Formula; Symmetry; System; Functional; Result
Ba2ZnO3; C2/c; Mn substituting for Zn, 1 in 4; r2SCAN; net spin magnetic moment per cell 5 Bohr magnetons
Ag2In2SeTe3; C2, No. 5; Bi incorporated on the Te sublattice (site 1 of 2), 1 in every 12 substituted; r2SCANh; "net spin magnetic moment per cell 1 Bohr magnetons; maximum local spin moment 0.329 Bohr magnetons"